| Compound | System | Theory | Result |
|---|---|---|---|
| third transition state in the aqueous cleavage of the Ge-O bond of GeF3-OSiH3 (a cluster model of SiGe's oxide) by OH⁻ | 3 further explicit waters, etchant at 1 mol/L, associative path; at this point: 2 H transfers | B3LYP-D4/C-PCM | Ge-O bond distance (bond to the leaving group) 1.984 Å; abs(ν<sub>imag</sub>) 541 cm^-1 |
| fourth transition state in the aqueous cleavage of the Ge-O bond of GeF3-OSiH3 (a cluster model of SiGe's oxide) by HF | 3 further explicit waters, etchant at 1 mol/L, associative path; at this point: H transfer | B3LYP-D4/C-PCM | Ge-O bond distance (bond to the leaving group) 2.038 Å; abs(ν<sub>imag</sub>) 470 cm^-1 |
| second intermediate in the aqueous cleavage of the Ge-O bond of Ge(OH)F2-OGe(OH)3 (a cluster model of GeO2) by F⁻ | 3 further explicit waters, etchant at 1 mol/L, associative path; at this point: adduct | B3LYP-D4/C-PCM | Ge-O bond distance (bond to the leaving group) 1.840 Å |
| third intermediate in the aqueous cleavage of the Ge-O bond of Ge(OH)3-OSiH3 (a cluster model of SiGe's oxide) by NH3 | 3 further explicit waters, etchant at 1 mol/L, associative path; at this point: adduct | B3LYP-D4/C-PCM | Ge-O bond distance (bond to the leaving group) 2.171 Å; new-bond length d(Ge–N) 2.061 Å; angle θ between the newly formed bond and the bond to the leaving group (LG) 84 degrees |